DFT results

Rb$_{3}$CrF$_{7}$ in P4/mbm, tetragonal by r²SCAN+U → electron effective mass m* 26.00 mₑ
Hg$_{2}$Sb$_{3}$Br in C2/c, monoclinic by r²SCAN+rVV10 → electron effective mass m* 0.34 mₑ
C$_{12}$H$_{18}$O$_{2}$S in C2, monoclinic by r²SCAN+rVV10 → electron effective mass m* 3.90 mₑ
Cu$_{5}$SbCl$_{12}$ in C2/m, monoclinic by r²SCAN+rVV10 → electron effective mass m* 25.00 mₑ